Formula	Space group	System	Functional	E_vac − EF [eV]
NbRh5Zr6 (001)	Immm	20.6 Å thick film	DFT (r2SCAN)	4.03